| Compound | Symmetry | Theory | Result |
|---|---|---|---|
| orthorhombic Ag5IrLa6 | Cmmm | r2SCAN | 4d orbital population per Ag atom (occupied states) 9.7; Ag 4d-band center vs. EF (occupied states) -5.08 eV |
| monoclinic Br2CoTh2 | C2/m | r2SCAN+rVV10 | 4p orbital population per Br atom (occupied states) 5.3; Br 4p-band center vs. EF (occupied states) -4.58 eV |
| triclinic C20H20Cl4CuN14 | P-1 | r2SCAN+rVV10 | 3d orbital population per Cu atom (occupied states) 9.3; occupied Cu 3d band center relative to the valence band maximum -2.25 eV; 2p orbital population per C atom (occupied states) 2.6; occupied C 2p band center relative to the valence band maximum -5.64 eV; 2p orbital population per N atom (occupied states) 3.3; occupied N 2p band center relative to the valence band maximum -4.77 eV |
| tetragonal Ir3La2RhSi4 | P-4m2 | r2SCAN | 5d orbital population per La atom (occupied states) 2.3; La 5d-band center vs. EF (occupied states) -3.16 eV; 4f orbital population per La atom (occupied states) 0.2; La 4f-band center vs. EF (occupied states) -2.39 eV; 4d orbital population per Rh atom (occupied states) 8.3; Rh 4d-band center vs. EF (occupied states) -3.51 eV |
| monoclinic LaSc2Se4Y | P2/m | r2SCAN | 4p orbital population per Se atom (occupied states) 4.6; Se 4p-band center vs. EF (occupied states) -5.04 eV |
| tetragonal FeMnP2Sr | I-4m2 | r2SCAN | 3d orbital population per Mn atom (occupied states) 5.7; Mn 3d-band center vs. EF (occupied states) -3.38 eV; 3d orbital population per Fe atom (occupied states) 6.8; Fe 3d-band center vs. EF (occupied states) -2.79 eV; 3p orbital population per P atom (occupied states) 4.3; P 3p-band center vs. EF (occupied states) -3.88 eV |
| dietzeite (Ca2CrO4(IO3)2·H2O) | - | r2SCAN | 2p orbital population per O atom (occupied states) 4.9; occupied O 2p band center relative to the valence band maximum -1.98 eV |
| trigonal Br9Fr3Sb2 | P-3m1 | r2SCAN+rVV10 | 5s orbital population per Sb atom (occupied states) 1.9; occupied Sb 5s band center relative to the valence band maximum -7.97 eV; 5p orbital population per Sb atom (occupied states) 2.2; 4p orbital population per Br atom (occupied states) 5.5; occupied Br 4p band center relative to the valence band maximum -2.35 eV |
| triclinic H18N6S7Sb4Zn | P-1 | r2SCAN+rVV10 | 3d orbital population per Zn atom (occupied states) 10; occupied Zn 3d band center relative to the valence band maximum -4.52 eV; 5s orbital population per Sb atom (occupied states) 1.8; occupied Sb 5s band center relative to the valence band maximum -8.16 eV; 5p orbital population per Sb atom (occupied states) 2.2; occupied Sb 5p band center relative to the valence band maximum -3.11 eV |
| rhombohedral CoLa2Ni | R3m | r2SCAN+rVV10 | 5d orbital population per La atom (occupied states) 2.3; La 5d-band center vs. EF (occupied states) -1.70 eV; 4f orbital population per La atom (occupied states) 0.2; La 4f-band center vs. EF (occupied states) -1.58 eV; 3d orbital population per Co atom (occupied states) 7.9; Co 3d-band center vs. EF (occupied states) -1.77 eV |
| Rb3Pb2CeS6 | C2/m | r2SCAN+rVV10 | 4f orbital population per Ce atom (occupied states) 1.0; Ce 4f-band center vs. EF (occupied states) -0.99 eV; 3p orbital population per S atom (occupied states) 4.8; S 3p-band center vs. EF (occupied states) -1.69 eV |
| trigonal AcInO8P2 | P-3 | r2SCAN | 5f orbital population per Ac atom (occupied states) 0.4; occupied Ac 5f band center relative to the valence band maximum -2.29 eV; 3p orbital population per P atom (occupied states) 1.0; occupied P 3p band center relative to the valence band maximum -4.67 eV; 2p orbital population per O atom (occupied states) 4.9; occupied O 2p band center relative to the valence band maximum -2.38 eV |
| trigonal Mg2P2Sr | P-3m1 | r2SCAN | 3p orbital population per P atom (occupied states) 5.0; occupied P 3p band center relative to the valence band maximum -1.60 eV |
| β-zirconium monosilicide | Cmcm | r2SCAN | 4d orbital population per Zr atom (occupied states) 3.3; Zr 4d-band center vs. EF (occupied states) -2.43 eV; 3p orbital population per Si atom (occupied states) 2.9; Si 3p-band center vs. EF (occupied states) -3.90 eV |
| monoclinic CuSc8Te3 | Pm | r2SCAN | 5p orbital population per Te atom (occupied states) 4.6; Te 5p-band center vs. EF (occupied states) -4.39 eV |
| PdGaSb | P42/mmc | r2SCAN | 5s orbital population per Sb atom (occupied states) 1.6; Sb 5s-band center vs. EF (occupied states) -9.61 eV; 5p orbital population per Sb atom (occupied states) 3.1; Sb 5p-band center vs. EF (occupied states) -4.00 eV |